Calculated properties

| Crystal | System | Functional | Remark | Activation barrier for ferroelectric switching [meV per formula unit] |
|---|---|---|---|---|
| polar orthorhombic (Pca21) ZrO2 with Sc on 6.25% of the cation sites and compensating vacancies on 1.56% of the O sites | (111) film at -2% biaxial strain, one quasi-random Zr30Sc2O63 cell, lowest unconstrained path found for polarization reversal in 32 formula units | HSE06 on r2SCAN+rVV10 geometries | not checked against measurements; its saddle is one of uniform reversal | 15.8 |